Calculated properties

With r2SCAN, we obtain for the point defect Pt_Ta in B-Ta2O5 a Pt–O nearest-neighbour bond length for charge -3 of 1.98 Å and an off-center distance of the Pt dopant, charge state -3 of 0.26 Å.
Calculations on Pt on Zr's site in ZrO2 in Pca21 with r2SCAN yield a Pt–O nearest-neighbour bond length for charge +2 of 1.89 Å, an off-center distance of the Pt dopant, charge state +2 of 0.34 Å, a Pt–O nearest-neighbour bond length for charge -2 of 1.98 Å, an off-center distance of the Pt dopant, charge state -2 of 0.88 Å, a Pt–O nearest-neighbour bond length for charge -4 of 2.02 Å and an off-center distance of the Pt dopant, charge state -4 of 1.26 Å.
Calculations on Pt on In's site in bixbyite In2O3 in Ia-3 (on the 8a site with 6 O neighbours at a mean 2.18 Å) with DD-RSH-CAM (remark: this charge state isn't settled) yield a Pt–O nearest-neighbour bond length for charge +3 of 1.96 Å, an off-center distance of the Pt dopant, charge state +3 of 0.11 Å, a Pt–O nearest-neighbour bond length for charge +1 of 2.02 Å and an off-center distance of the Pt dopant, charge state +1 of 0.01 Å.